DFT results

Compound; System; Functional; Remark; e33 piezoelectric coefficient [C/m²]; e31 piezoelectric coefficient [C/m²]; e15 piezoelectric coefficient [C/m²]; Substrate-clamped piezoelectric coefficient (e31,f) [C/m²]
w-Al0.67Sc0.33N with Zn at 12.5% of the metal sites and charge-balancing vacancies at 4.17% of the N sites; cell and ions relaxed to zero stress, one Al26Sc16Zn6N46 SQS cell, single ferroelectric domain; DFT (r2SCAN); not checked against measurements; 2.45; -0.56; -0.23; -2.13